Simulation summary

free film of α-PbO2-type (Pbcn) TiO2, bare, from bulk and surface energies alone; LDA on r2SCAN+rVV10 geometries (remark: the same calculation in r2SCAN+rVV10 missed its lab check; probably wrong, as the bulk phases come out in the wrong order); thickness above which it is more stable than the rutile (P42/mnm) phase (at that phase's density) 5.1 nm